Simulation summary

When Zr₂Ge in I4/mcm is calculated with optB86b-vdW (remark: doubtful: it includes the strain energy of another functional's geometry), the heat of formation is -0.77 eV atom⁻¹.
We ran DFT (PBEsol) on Au₂ZrCl₆ in P3̄m1 and found that its heat of formation is -0.93 eV atom⁻¹.
When InGa₃PSb₂As in Pmm2 is calculated with hybrid DFT (HSE06), the heat of formation is -0.29 eV atom⁻¹.
We ran r2SCAN+D3(BJ) on P2Te3 in C2/m and found that its heat of formation is 0.14 eV atom⁻¹.